Calculated properties

According to r2SCAN+U, Fe7W(PO4)12 (P1) has a net spin moment of 0.15 μ_B/atom. At the r²SCAN level, Nb1 Ti5 Zn6 (Immm) shows a net spin moment of 0.00 μ_B/atom. According to r2SCAN+U+rVV10, C14H18Co2N2O14 (P-1) has a net spin moment of 0.00 μ_B/atom. At the r²SCAN level, Y2Cu2Sn (Immm) shows a net spin moment of 0.16 μ_B/atom. At the r²SCAN level, Al1 Au2 Ba6 (Immm) shows a net spin moment of 0.03 μ_B/atom. At the r2SCAN+U+rVV10 level, Br12 Cs4 Li1 Mn3 (Im-3m) shows a net spin moment of 0.70 μ_B/atom. At the r²SCAN level, Al3 Co2 Fe1 (P4/mmm) shows a net spin moment of 0.00 μ_B/atom. At the r2SCAN+U level, Cs2U(BO3)2 (R-3m) shows a net spin moment of 0.18 μ_B/atom. According to r2SCAN+U, Bi2FeGaO6 (P21/c) has a net spin moment of 0.00 μ_B/atom. According to r2SCAN+U+rVV10, Cl1 Cu1 H1 O1 (P21/c) has a net spin moment of 0.00 μ_B/atom. According to r²SCAN, Ag1 Al1 La3 (C2/m) has a net spin moment of 0.06 μ_B/atom. At the r2SCAN+rVV10 level, Am1 Ce5 P6 (C2/m) shows a net spin moment of 0.00 μ_B/atom. According to r2SCAN+U, Ba5Co5O14 (C2) has a net spin moment of 0.38 μ_B/atom. According to r2SCAN+U+rVV10, potassium tetrachloroferrate(III) (Pnna) has a net spin moment of 0.00 μ_B/atom. According to r2SCAN+rVV10, Cs2 Se4 Sr1 U1 (P2/m) has a net spin moment of 0.00 μ_B/atom. At the r²SCAN level, Ac1 O6 Ru1 Zr1 (P312) shows a net spin moment of 0.00 μ_B/atom. According to r2SCAN+rVV10, Hf1 Ni2 Se3 (P21/m) has a net spin moment of 0.00 μ_B/atom. At the r2SCAN+U+rVV10 level, VHI4 (C2/c) shows a net spin moment of 0.33 μ_B/atom. According to r²SCAN, SrPtRuO6 (P312) has a net spin moment of 0.22 μ_B/atom. At the r2SCAN+U level, Na2Ni(CO3)(PO4) (P1) shows a net spin moment of 0.08 μ_B/atom. According to r2SCAN+U, Co1 O8 P2 V1 (P21/m) has a net spin moment of 0.00 μ_B/atom. According to r²SCAN, B10 Ca1 Eu2 O19 (C2) has a net spin moment of 0.38 μ_B/atom. At the r²SCAN level, In1 Ni1 Ru1 Zr1 (F-43m) shows a net spin moment of 0.20 μ_B/atom. According to r2SCAN+U+rVV10, Br4 In2 V1 (Pbam) has a net spin moment of 0.43 μ_B/atom.